Simulation summary

PBE+D3(BJ) run on Mg4ZnO5 in I4/m finished: calculated smallest direct gap = 3.627 eV
HSE06+D3(BJ) run on Ga5P2As2Sb in I-4m2 finished: calculated smallest direct gap = 1.360 eV
DFT (PBE) run on GeBiSb3Te7 in P3m1 finished: calculated smallest direct gap = 0.174 eV
DFT-LDA run on HfGe5N8 in R-3m finished: calculated smallest direct gap = 1.130 eV
GLLB-SC run on defect chalcopyrite zinc indium selenide finished: calculated smallest direct gap = 1.904 eV; vs lab value: smallest direct gap 1.82 eV (thiogallate, 300 K, optical)
AM05 run on zirconium orthogermanate in Pmn21, -1.5% biaxial strain in the (100) plane finished: calculated smallest direct gap = 1.991 eV
DFT (PBEsol) run on half-Heusler HfNiSn in F-43m, -1.5% uniaxial strain along [111] finished: calculated smallest direct gap = 1.034 eV
DFT-LDA run on O3-NaCoO2 in R-3m, -4.5% uniaxial strain along [0001] finished: calculated smallest direct gap = 0.842 eV